Simulation summary

triclinic Y3Mn4Fe4ScO16 (P1, No. 1) | r²SCAN | share of the equilibrium shape on its main form of face 42 %
SrCaFeAlO5 (P212121) | HSE06 | calculated least direct gap 3.30 eV